Simulation summary

Calculations on an orthorhombic TaVGe(010) slab (Pnma) (5.1 Å thick film) with DFT-PBEsol yield a magnetic moment per atom of 0.21 μB per atom.

Calculations on a cubic LiMoOsAl(110) slab (F-43m) (10.6 Å thick film) with DFT-PBEsol yield a work function Φ of 4.18 eV.

With PET-OMat-S (machine-learned potential), we obtain for rhombohedral TaW2Mo2 (R-3m) a lowest zone-center optical phonon frequency (negative if imaginary) of 160.5 cm^-1.

Calculations on a tetragonal LaNi2SnP(100) slab (P4/nmm) (10.6 Å thick film) with DFT-PBEsol yield a surface energy per unit area of 1.25 J/m².